Simulation summary

crystal  symmetry  system  method  result
RuTi5  Cmmm  +1% uniaxial strain along [100]  rev-vdW-DF2  density of states within about 0.2 eV of the Fermi level 1.280 states/eV per atom
NiRu2W  P4/mmm  +2% uniaxial strain along [001], other dimensions held  r2SCAN-L  density of states within about 0.2 eV of the Fermi level 0.651 states/eV per atom; mean Fermi velocity 4.245 10⁵ m/s; energy relative to the unstrained cell 6.315 meV/atom; uniaxial stress, positive in tension 7.790 GPa